DFT results

## Co4 Cu1 Ni1 in R3, neutral Cu vacancy (V_Cu), pure-element reservoirs, 24-atom supercell
PBEsol results
defect formation energy: 1.61 eV

## TiNbWAl in F-43m, neutral W-on-Ti antisite, 32-atom cell, from the pure elements
PBEsol results
defect formation energy: 1.31 eV

## Bi1 In2 Ni6 Sb1 in P-6m2, neutral Sb antisite on the In site (Sb_In), pure-element reservoirs, 30-atom supercell
MS0 results
remark: doubtful: it includes the strain energy of another functional's geometry
defect formation energy: -0.42 eV

## As2 Cu1 Hf6 in P31m, neutral Hf antisite on the As site (Hf_As), pure-element reservoirs, 27-atom supercell
HSE06 results
remark: doubtful: it includes the strain energy of another functional's geometry
defect formation energy: 4.66 eV

## Nb1 Sn1 Ti2 in P4/mmm, neutral Nb vacancy (V_Nb), pure-element reservoirs, 32-atom supercell
HSE06 results
remark: doubtful: it includes the strain energy of another functional's geometry
defect formation energy: 2.00 eV

## Ba3Rh2O7 in I4/mmm, neutral Rh vacancy, 24-atom cell, from the pure elements
PBEsol results
remark: doubtful
defect formation energy: 3.39 eV

## Cd1 Hg1 Se4 Zn2 in P-42m, neutral Hg vacancy (V_Hg), pure-element reservoirs, 32-atom supercell
LDA results
remark: doubtful: it includes the strain energy of another functional's geometry
defect formation energy: 2.80 eV

## SnSiGe2 in Cm, neutral Ge-on-Si antisite (site 2 of 4), 32-atom cell, from the pure elements
LAK results
remark: doubtful: it includes the strain energy of another functional's geometry
defect formation energy: -0.05 eV